| Compound | Symmetry | Case | Method | Remark | Result |
|---|---|---|---|---|---|
| tantalum vanadium oxide (TaVO4) | I41md | fixed TaNbO4 cell | DFT (PBE) | - | magnetic moment per atom 0.33 μB/atom |
| tantalum titanium carbide (Ta3TiC4) | Cmmm | - | r2SCAN meta-GGA | - | enthalpy of formation -0.85 eV per atom |
| hcp Cu | P63/mmc | -2% biaxial strain in the (0001) plane | EAM (force field) | without LO-TO splitting | top zone-centre optical mode 260 cm^-1 |
| PdPtGeSi | Pm | fixed PdNiGeSi cell | r2SCAN meta-GGA | - | density of states N(E) averaged over approximately EF ± 0.2 eV 0.242 states/eV per atom |